Calculated properties

1. intermetallic ScAuAl2 (Cmcm): DFT-r2SCAN modulus of rigidity 61.1 GPa, elastic modulus (E) 155 GPa, Poisson ratio 0.27, ρ 6.90 g/cc, bulk modulus −V(∂P/∂V) 112 GPa, universal elastic anisotropy (AU) 0.55
2. copper magnesium tin selenide (Cu2MgSnSe4) (I-4): DFT-r2SCAN modulus of rigidity 22.6 GPa, elastic modulus (E) 60.2 GPa, Poisson ratio 0.33, ρ 5.07 g/cc, bulk modulus −V(∂P/∂V) 59.2 GPa, universal elastic anisotropy (AU) 0.92 [measured: Cu2MgSnSe4 (tetragonal, I-42m): density 5.197 g/cm³ (polycrystal, calculated from X-ray cell)]
3. intermetallic TiNb5Ir2 (P-4m2): DFT-r2SCAN modulus of rigidity 106 GPa, elastic modulus (E) 276 GPa, Poisson ratio 0.30, ρ 11.1 g/cc, bulk modulus −V(∂P/∂V) 227 GPa, universal elastic anisotropy (AU) 0.44
4. Ba8PtSi2O14 (C2/m): DFT-r2SCAN modulus of rigidity 37.3 GPa, elastic modulus (E) 97.1 GPa, Poisson ratio 0.30, ρ 6.20 g/cc, bulk modulus −V(∂P/∂V) 80.1 GPa, universal elastic anisotropy (AU) 0.50